Calculated properties

α-cristobalite SiO2(101) with 4.9 single silanols per nm², reaction O-H* + VOCl3 → O-VCl3(OH)* (addition across a double bond), 1.63 nm² cell by transition-state theory on rev-vdW-DF2//r2SCAN+rVV10 (remark: not checked against measurements; a lower path may exist) → log10 k_ads→TS (k in s⁻¹) at 300 °C 4.3, log10 k_ads→TS (k in s⁻¹) at 400 °C 5.4